We ran r²SCAN+rVV10 on indium(110) on top of iridium monosilicide (101), coincidence cell 2 and found that its shortest distance across is 2.71 Å and its contact potential is -1.24 eV.
When I41/amd WB(112) on P4/nbm BaAl2Te4(100) is calculated with r²SCAN+rVV10, the shortest distance across is 2.71 Å and the interface dipole is 0.276 eV.
We ran r²SCAN+rVV10 on β-W(111) on top of Cu3AsS4(010) and found that its shortest distance across is 2.36 Å and its interface dipole is -0.761 eV.
When copper(111) on top of magnesium stannide (111) is calculated with r²SCAN+rVV10, the shortest distance across is 2.40 Å and the interface dipole is 1.60 eV.
When Cmcm YGe(111) on Pmn21 Te2SO7(010) is calculated with r²SCAN+rVV10, the shortest distance across is 2.19 Å and the interface dipole is -2.96 eV.
We ran r²SCAN+rVV10 on Fm-3m LiI(100) on Pmna PdP2O6(010) and found that its shortest distance across is 1.86 Å.
We ran r²SCAN+rVV10 on P63/mmc Re(0001) on Fd-3m MgAl2O4(111) and found that its shortest distance across is 2.29 Å and its interface dipole is 4.05 eV.
We ran r²SCAN+rVV10 on Ti3O(10-10) on top of AlGaN2(010) [wurtzite (10-10)] and found that its shortest distance across is 1.91 Å and its interface dipole is -0.412 eV.